Computed values

interstitial H in amorphous In-Si-Zn oxide (In:Si:Zn = 3:1:2) (145-atom sample no. 4) was studied in r²SCAN (remark: a learned potential made the glass; not checked against measurements), where its mean energy over all O sites, relative to the most stable form found (charge +1) equals 0.84 eV and its standard deviation of the energy over all O sites (charge +1) equals 0.43 eV.